r2SCAN run on MoO₇TeZn₂ (P2₁, no. 4) finished: C44 = 28.3 GPa, C55 = 25.1 GPa, C66 = 29.6 GPa, C15 = 8.2 GPa, C25 = 10.6 GPa, C35 = 9.9 GPa